Computed values

We ran r2SCAN+rVV10 on WCl5 adsorbed on a full inhibitor layer of acetic acid (bound by AcOH + OH* → C2H3O2* + H2O; 3.4 per nm²) on amorphous SiO2 with 4.1 OH per nm² (1.45 nm² cell) (remark: not checked against measurements; one patch of a glass that a learned potential made; the slab has a lower form) and found that its energy change on adsorption of the intact molecule (negative if bound) is -1.30 eV.